We ran ωB97M-V/SMD//B3LYP-D4 on the first intermediate on the reaction path for Si–N cleavage by OH⁻(aq) in SiCN modeled as the Si(OH)3-NHSi(CH3)3 cluster (3 further explicit waters, etchant at 1 mol/L, associative path; at this point: adduct) and found that its Si-N Wiberg bond order (bond to the leaving group) is 0.70, its intrinsic atomic orbital charge on the central Si is 1.81 e and its intrinsic atomic orbital charge on the leaving N is -1.16 e.
When a Zn atom (bonded to 4 O; 3.29 Å from the defect) at an O vacancy holding one H (charge -1; as H on metal; the missing O was bonded to 1 In, 1 Ga and 1 Zn; nearest metals Ga at 1.8 Å, Zn at 2.1 Å, In at 2.6 Å, Zn at 2.7 Å and Zn at 3.3 Å) in InGaZnO4 in the amorphous phase is calculated with r²SCAN (remark: such values missed their lab check; a learned potential made the glass; it may ionize in a larger cell; metals trap two of the electrons, and in HSE06 such forms are almost never as stable as charge +1; includes a lasting rearrangement of the glass), the quadrupole coupling C_Q of ⁶⁷Zn is 43.7 MHz and the field-gradient asymmetry η is 0.73.